PET-OMat-S (machine-learned potential) predicts that AsMn₂SbO₆ (R3m) (under biaxial strain of -1.5% in the (0001) plane) has a mean atomic volume of 13.4 Å³ per atom.
PBE+U gives Mn₂InAsO₆ (Cmcm) a mean atomic volume of 15.2 Å³ per atom.